Simulation summary

| compound | space group | functional | result |
|---|---|---|---|
| rubidium sodium indium bromide (RbNaIn$_{2}$Br$_{8}$) | #119 | r2SCAN+rVV10 | Rb 4p PDOS per atom integrated over occupied states 6.0; band center ε_4p − E$_{VBM}$ of occupied Rb states -8.65 eV; In 5s PDOS per atom integrated over occupied states 0.9; band center ε_5s − E$_{VBM}$ of occupied In states -5.45 eV; In 5p PDOS per atom integrated over occupied states 1.4; Br 4p PDOS per atom integrated over occupied states 5.5 |
| Mg5AgGa6 | Immm | r2SCAN | average volume per atom 18.1 Å³ per atom |
| Sc$_{3}$CSeF | #11 | r2SCAN | theoretical bandgap energy 0.00 eV |
| cesium manganese selenide (CsMnSe$_{2}$) | #71 | r2SCAN+rVV10 shifted to the HSE06 gap | a-axis refractive index at 589 nm 2.00; refractive index along the b axis at 589 nm 1.52; n$_{c}$(589 nm) 2.23 |
| barium lutetium oxide (Ba$_{3}$Lu$_{2}$O$_{7}$) | #139 | r2SCAN | intraband plasma frequency 2.08 eV; Fermi-surface rms average of v$_{F}$ 3.20 ×10⁵ m/s; λ × ρ$_{0}$ 42.6 ×10⁻¹⁶ Ω m²; smallest intraband plasma frequency 0.45 eV; maximum plasma energy ħω_p 2.52 eV; ρλ along the most favorable axis 30.0 ×10⁻¹⁶ Ω m² |
| holmium erbium actinium oxide (HoErAc$_{2}$O$_{6}$) | #14 | r2SCAN | shortest Er–O bond length 2.23 Å; shortest Ho–O bond length 2.24 Å; shortest Ac–O bond length 2.48 Å |
| zinc palladium fluoride (Zn$_{2}$PdF$_{8}$) | #12 | r2SCAN | Zn 3d PDOS per atom integrated over occupied states 9.9; band center ε_3d − E$_{VBM}$ of occupied Zn states -3.31 eV; Pd 4d PDOS per atom integrated over occupied states 7.5; band center ε_4d − E$_{VBM}$ of occupied Pd states -3.41 eV; F 2p PDOS per atom integrated over occupied states 5.6; band center ε_2p − E$_{VBM}$ of occupied F states -2.81 eV |
| KTlGeF$_{6}$ | #149 | r2SCAN | density of states effective mass for electrons 0.74 mₑ; electron effective density of states (Nc) at 300 K 1.6e+19 cm⁻³; energy offset of the second conduction band from the first 1.68 eV; effective mass of holes 1.9 mₑ; m$_{h}$* (DOS) 2.8 mₑ; N$_{V}$ (300 K) 1.2e+20 cm⁻³ |
| C$_{14}$H$_{12}$ClCoN$_{11}$ | #4 | r2SCAN+rVV10 | C11 50.7 GPa; C12 8.1 GPa; C13 17.2 GPa; C22 18.5 GPa; C23 10.8 GPa; C33 22.9 GPa |
| PbBiBS$_{4}$ | #4 | r2SCAN+rVV10 | average volume per atom 23.3 Å³ per atom |
| CsCo$_{2}$SbBr$_{8}$ | #148 | r2SCAN+U+rVV10 | average volume per atom 31.8 Å³ per atom |
| Cu$_{2}$HgSiTe$_{3}$Se | #8 | r2SCAN+rVV10 | conduction-band effective mass 0.15 mₑ |